crystal & symmetry & case & theory & result \\
\hline
AgCuIn10S16 & P-4m2 & - & AMSET without the carriers' screening of phonons (r2SCAN's bands fitted to HSE06's, with spin-orbit coupling) & n-type carrier mobility at 600 K computed with AMSET 129 cm2/V·s; peak n-type thermoelectric power factor S²σ at 600 K from AMSET 3.8 μW/(cm K²); n-type Seebeck coefficient S (10¹⁹ cm⁻³, 600 K, AMSET) -153 μV/K; zT_max (n-type, 600 K, assumed κ$_{lat}$) 0.19; AMSET electron mobility along the second-best axis at 600 K 130 cm2/V·s; electron POP scattering rate at 600 K (undoped crystal) 85.4 per ps \\
Cd$_{3}$Se$_{2}$S & Cc & - & AMSET without the carriers' screening of phonons (r2SCAN's bands fitted to HSE06's, with spin-orbit coupling) & n-type carrier mobility at 600 K computed with AMSET 127 cm2/V·s; peak n-type thermoelectric power factor S²σ at 600 K from AMSET 3.6 μW/(cm K²); n-type Seebeck coefficient S (10¹⁹ cm⁻³, 600 K, AMSET) -151 μV/K; zT_max (n-type, 600 K, assumed κ$_{lat}$) 0.18; AMSET electron mobility along the second-best axis at 600 K 126 cm2/V·s; electron POP scattering rate at 600 K (undoped crystal) 91.5 per ps \\
AlGeTe3 & P-31m & - & AMSET without the carriers' screening of phonons (r2SCAN's bands fitted to HSE06's, with spin-orbit coupling) & n-type carrier mobility at 600 K computed with AMSET 50 cm2/V·s; peak n-type thermoelectric power factor S²σ at 600 K from AMSET 40.3 μW/(cm K²); n-type Seebeck coefficient S (10¹⁹ cm⁻³, 600 K, AMSET) -427 μV/K; zT_max (n-type, 600 K, assumed κ$_{lat}$) 1.17; AMSET electron mobility along the second-best axis at 600 K 55 cm2/V·s; electron POP scattering rate at 600 K (undoped crystal) 62.1 per ps \\
Cu$_{2}$BaTe$_{2}$ & Pnma & - & AMSET without the carriers' screening of phonons (r2SCAN's bands fitted to HSE06's, with spin-orbit coupling) & n-type carrier mobility at 600 K computed with AMSET 24 cm2/V·s; peak n-type thermoelectric power factor S²σ at 600 K from AMSET 9.0 μW/(cm K²); n-type Seebeck coefficient S (10¹⁹ cm⁻³, 600 K, AMSET) -353 μV/K; zT_max (n-type, 600 K, assumed κ$_{lat}$) 0.41; AMSET electron mobility along the second-best axis at 600 K 14 cm2/V·s; electron POP scattering rate at 600 K (undoped crystal) 145.2 per ps \\
BeAs$_{2}$ & I4$_{1}$22 & - & AMSET without the carriers' screening of phonons (r2SCAN's bands fitted to HSE06's, with spin-orbit coupling) & n-type carrier mobility at 600 K computed with AMSET 141 cm2/V·s; peak n-type thermoelectric power factor S²σ at 600 K from AMSET 159.0 μW/(cm K²); n-type Seebeck coefficient S (10¹⁹ cm⁻³, 600 K, AMSET) -486 μV/K; zT_max (n-type, 600 K, assumed κ$_{lat}$) 3.08; AMSET electron mobility along the second-best axis at 600 K 163 cm2/V·s; electron POP scattering rate at 600 K (undoped crystal) 26.8 per ps \\
BiSb$_{3}$Te$_{6}$ & R3m & - & AMSET without the carriers' screening of phonons (r2SCAN's bands fitted to HSE06's, with spin-orbit coupling) & n-type carrier mobility at 600 K computed with AMSET 110 cm2/V·s; peak n-type thermoelectric power factor S²σ at 600 K from AMSET 20.8 μW/(cm K²); n-type Seebeck coefficient S (10¹⁹ cm⁻³, 600 K, AMSET) -33 μV/K; zT_max (n-type, 600 K, assumed κ$_{lat}$) 0.42; AMSET electron mobility along the second-best axis at 600 K 127 cm2/V·s; electron POP scattering rate at 600 K (undoped crystal) 66.7 per ps \\
ordered Cd$_{0.2}$Zn$_{0.8}$Te & I-4 & temperature: 600, bands: hse06, carriers: electrons, doping: 19 & AMSET without the carriers' screening of phonons (r2SCAN's bands fitted to HSE06's, with spin-orbit coupling) & n-type carrier mobility at 600 K computed with AMSET 244 cm2/V·s; AMSET electron mobility along the second-best axis at 600 K 244 cm2/V·s; ratio of POP to total scattering rate for electrons in the pristine crystal at T = 600 K 95 %; electron POP scattering rate at 600 K (undoped crystal) 54.2 per ps; AMSET carrier mobility at an n-type doping level of 10¹⁹ cm⁻³ and T = 600 K 173 cm2/V·s; AMSET n-type conductivity at 600 K for n = 10¹⁹ cm⁻³ 277 S/cm \\
ordered AgGaTe$_{0.5}$S$_{1.5}$ & C2 & - & AMSET without the carriers' screening of phonons (r2SCAN's bands fitted to HSE06's, with spin-orbit coupling) & n-type carrier mobility at 600 K computed with AMSET 123 cm2/V·s; peak n-type thermoelectric power factor S²σ at 600 K from AMSET 4.8 μW/(cm K²); n-type Seebeck coefficient S (10¹⁹ cm⁻³, 600 K, AMSET) -177 μV/K; zT_max (n-type, 600 K, assumed κ$_{lat}$) 0.24; AMSET electron mobility along the second-best axis at 600 K 120 cm2/V·s; electron POP scattering rate at 600 K (undoped crystal) 70.8 per ps \\
ordered Mg$_{0.75}$Hg$_{0.25}$Te & P-43m & - & AMSET without the carriers' screening of phonons (r2SCAN's bands fitted to HSE06's, with spin-orbit coupling) & n-type carrier mobility at 600 K computed with AMSET 68 cm2/V·s; peak n-type thermoelectric power factor S²σ at 600 K from AMSET 5.6 μW/(cm K²); n-type Seebeck coefficient S (10¹⁹ cm⁻³, 600 K, AMSET) -222 μV/K; zT_max (n-type, 600 K, assumed κ$_{lat}$) 0.26; AMSET electron mobility along the second-best axis at 600 K 68 cm2/V·s; electron POP scattering rate at 600 K (undoped crystal) 132.7 per ps \\
AlZnAsSe & R3m & - & AMSET without the carriers' screening of phonons (r2SCAN's bands fitted to HSE06's, with spin-orbit coupling) & n-type carrier mobility at 600 K computed with AMSET 214 cm2/V·s; peak n-type thermoelectric power factor S²σ at 600 K from AMSET 6.1 μW/(cm K²); n-type Seebeck coefficient S (10¹⁹ cm⁻³, 600 K, AMSET) -161 μV/K; zT_max (n-type, 600 K, assumed κ$_{lat}$) 0.29; AMSET electron mobility along the second-best axis at 600 K 209 cm2/V·s; electron POP scattering rate at 600 K (undoped crystal) 50.2 per ps \\
ordered Mg$_{0.5}$Cd$_{0.5}$GeP$_{2}$ & I-4 & - & AMSET without the carriers' screening of phonons (r2SCAN's bands fitted to HSE06's, with spin-orbit coupling) & n-type carrier mobility at 600 K computed with AMSET 114 cm2/V·s; peak n-type thermoelectric power factor S²σ at 600 K from AMSET 50.7 μW/(cm K²); n-type Seebeck coefficient S (10¹⁹ cm⁻³, 600 K, AMSET) -403 μV/K; zT_max (n-type, 600 K, assumed κ$_{lat}$) 1.45; AMSET electron mobility along the second-best axis at 600 K 113 cm2/V·s; electron POP scattering rate at 600 K (undoped crystal) 33.7 per ps \\
chalcopyrite GaLiTe$_{2}$ & - & temperature: 600, carriers: electrons, doping: 19 & AMSET, without screening, in r2SCAN with spin-orbit coupling & n-type carrier mobility at 600 K computed with AMSET 10 cm2/V·s; n-type Seebeck coefficient S (10¹⁹ cm⁻³, 600 K, AMSET) -478 μV/K; peak n-type thermoelectric power factor S²σ at 600 K from AMSET 12.8 μW/(cm K²) \\